Simulation summary

[r²SCAN-D4//ωB97X-D3(BJ)] protolytic elimination of HBr from MoO2(NH2)Br + NH3 to form MoO2(NH2)2 in the gas phase (remark: the same calculation in ωB97M-V missed its lab check on activation energies; the saddle lies below the separated products): ΔH‡(298 K) relative to separated reactants on the singlet surface = 42.5 kJ mol⁻¹
[PW6B95-D3(BJ)//ωB97X-D3(BJ)] the gas-phase ligand exchange B(CH3)3 + SiCl(CH3)3 → BCl(CH3)2 + Si(CH3)4 (remark: not checked against measurements): ΔH‡(298 K) relative to separated reactants on the singlet surface = 175.6 kJ mol⁻¹
[PBE0-D3(BJ)//ωB97X-D3(BJ)] gas-phase ligand exchange via proton transfer Ti(CH3)Cl3 + (CH3)3CNH2 → Ti((CH3)3CNH)Cl3 + CH4 (remark: the same calculation in ωB97M-V missed its lab check on activation energies): ΔH‡(298 K) relative to separated reactants on the singlet surface = 50.3 kJ mol⁻¹
[PBE0-D3(BJ)//ωB97X-D3(BJ)] protolytic elimination of HCl from Ta(CH3)3Cl2 + CH3OH to form Ta(CH3O)(CH3)3Cl in the gas phase (remark: the same calculation in ωB97M-V missed its lab check on activation energies): ΔH‡(298 K) relative to separated reactants on the singlet surface = 15.9 kJ mol⁻¹
[PBE0-D3(BJ)//ωB97X-D3(BJ)] the gas-phase protolysis InCp + CH3SH → In(CH3S) + CpH (remark: the same calculation in ωB97M-V missed its lab check on activation energies; the saddle lies below the separated products): ΔH‡(298 K) relative to separated reactants on the singlet surface = 37.3 kJ mol⁻¹
[PBE0-D3(BJ)//ωB97X-D3(BJ)] bimolecular gas-phase abstraction step NH2 + Pt(CH3)2(CO)2 → NH3 + Pt(CH2)(CH3)(CO)2 (remark: the same calculation in ωB97M-V missed its lab check on activation energies): doublet TS enthalpy relative to isolated reactants (T = 298 K) = 11.8 kJ mol⁻¹
[ωB97M-V//ωB97X-D3(BJ) (ωB97X-V for some structures)] Co(PF3)4 + HCl abstraction channel of the gas-phase Cl + CoH(PF3)4 reaction (remark: this method missed its lab check on activation energies): doublet TS enthalpy relative to isolated reactants (T = 298 K) = -87.9 kJ mol⁻¹
[r²SCAN-D4//ωB97X-D3(BJ)] the gas-phase oxidative addition MoBr4 + H2O → MoH(OH)Br4 (remark: the same calculation in ωB97M-V missed its lab check on activation energies): activation enthalpy ΔH‡ at 298 K for the triplet pathway from isolated reactants = 216.3 kJ mol⁻¹